Formula  Symmetry  Case  Theory  Remark  ΔE vs. lowest-energy terrace site [eV]
Ru  P63/mmc  atomic B_ads on the (0001) face, B at the square-microfacet, close-packed A step of an unreconstructed (01-19) surface (A and B steps alternate, terraces 10.5 Å wide on average), one B per 8.1 Å of step edge, with 2 Ru neighbours at the step foot and 2 at the step edge  r²SCAN+rVV10 on rescaled PBEsol geometries  not checked against measurements  -0.77
RuAl  Pm-3m  atomic N_ads on the (110) face, (5 4 -1) vicinal, unreconstructed, [1-11] step direction, terrace width 10.9 Å, 1 N/10.3 Å of step, N at step with 1 Ru(terrace) + 1 Ru(edge) + 1 Ru(foot) + 1 Al(foot) neighbours  RPBE on rescaled PBEsol geometries  not checked against measurements  -0.13
Cu  Fm-3m  atomic Si_ads on the (100) face, unreconstructed stepped (9 -1 1) slab, [011]-oriented steps, terraces 11.4 Å wide, one Si adatom every 7.6 Å along the step, bound to 2 step-base, 2 terrace and 1 step-edge Cu atoms  r²SCAN+rVV10 on rescaled PBEsol geometries  not checked against measurements  -0.36